Compound, Symmetry, Functional, Result
orthorhombic NbZr₆Hf, Amm2, DFT (r2SCAN), CIELAB lightness L* 82; color coordinate a* 1; CIELAB b* 4; colour coordinate C* (CIELAB) 4
C10H8CaCuO11, C2/c, r²SCAN+rVV10, ΔEf -0.95 eV/atom
orthorhombic GaZn₅Ca₂, Cmcm, DFT (r2SCAN), width of the hyperbolic region 0.00 eV; average interband dielectric loss factor ε″ over the 800–2500 nm band 50
monoclinic CuTh₂P₃O₁₂, C2/c, DFT (r2SCAN), average Bader charge of Cu 0.69 e; average Bader charge of Th 2.97 e; average Bader charge of P 3.89 e; average Bader charge of O -1.53 e